Boltzmann equation in r²SCAN+U run on MgV2O4 (space group I41/a), temperature: 600 (remark: without scattering by spins) finished: κ_l,avg at T = 600 K from r²SCAN+U = 14.9 W m-1 K-1, smallest principal value of the lattice thermal conductivity tensor at 600 K from the Boltzmann transport equation with r²SCAN+U = 14.85 W m-1 K-1, κ_L,max/κ_L,min at 600 K from the r²SCAN+U phonon BTE = 1.01